At the DFT-PBE level, Co4HfTiSi4 (Cmmm) shows a ΔE_f of -0.69 eV atom⁻¹.
At the DFT-r2SCAN level, LiPd2Sn (Fm-3m) shows a ΔE_f of -0.65 eV atom⁻¹.
At the DFT-PBEsol level, SnSi4 (Cm) shows an atomic volume of 22.6 A^3/atom.
At the SevenNet-0 (machine-learned potential) level, EuPd2Sn2 (P4/nmm) shows an atomic volume of 23.4 A^3/atom.
At the DFT-HSE06 level, K2IBr (P4/mmm) shows a theoretical band-gap energy of 4.15 eV.
According to DFT-r2SCAN, Sr2TiSnO6 (P4/mmm) (shear strain of +2.25% between the [110] and [001] directions) has a theoretical minimum direct band gap of 3.287 eV.
At the DFT-PBEsol level, Heusler Rh2MnSi shows a C12 of 232.5 GPa, a C44 of 97.19 GPa, a largest single-site spin moment (m_max) of 3.597 μB and a Poisson's ratio (Hill) of 0.421.
According to DFT-PBE, Co3AuP6 (R-3m) has an a of 3.768 Å and a cell parameter along the c axis of 34.12 Å.
According to r2SCAN+rVV10, alpha-quartz silicon(IV) oxide (P3121) (-0.5% (0001) biaxial strain) (remark: doubtful) has a m_h* (harmonic average over directions) of 3.382 m0.
At the r2SCAN+D3(BJ) level, germanium(IV) oxide (I-4m2) shows a m_e* of 0.52 m0.
According to PET-OMat-S (machine-learned potential), CrAu4 (I4/m) has an atomic volume of 17.3 A^3/atom.
At the GLLB-SC level, SnSi2O6 (C2) shows a theoretical band-gap energy of 6.23 eV.